First-principles data

We ran HSE06 at r2SCAN's lattice on H at an interstitial site (H_{i}) in 4H-SiC (4H host, defect with charge +1 and Cs point-group symmetry) and found that its bond length H-C (at the defect) is 1.115 Å. We ran r²SCAN on C substituting for O next to H at an interstitial site (C_{O}–H_{i}) in monoclinic hafnium zirconium oxide HfZrO4 (space group Pc) (polar ortho. phase, Hf and Zr (001) planes stacked alternately, O site of coordination number 3, net charge +1, C1 defect symmetry) (remark: the structure may be metastable in r2SCAN) and found that its bond length H-C (at the defect) is 1.091 Å and its net spin moment is 0 μB. When C substituting for O next to H at an interstitial site (C_{O}–H_{i}) in m-HfO2 (C1-symmetric defect at the 3-fold O site, q = +1) is calculated with HSE06 at r2SCAN's lattice, the bond length H-C (at the defect) is 1.087 Å. When C on O's site next to interstitial H in monoclinic ZrO2 (space group P21/c) (charge +1, at a 3-fold site of O, C1 symmetry) is calculated with HSE06 at r2SCAN's lattice, the bond length H-C (at the defect) is 1.091 Å. When C substituting for S next to H at an interstitial site (C_{S}–H_{i}) in 2H-WS2 (2H polytype, lattice parameters from experiment, C3v defect in the -1 charge state) is calculated with GGA-PBEsol, the bond length H-C (at the defect) is 1.102 Å.